Crystal; Space group; lab value; Functional; Computed bandgap [eV]
Bi2O3; Fd-3m; Bi2O3 (α, monoclinic, P21/c): band gap 2.85 eV; HSE06@PBE; 3.9
rhombohedral indium oxide; -; band gap 3.0 eV (corundum type, approximate); GLLB-SC; 2.8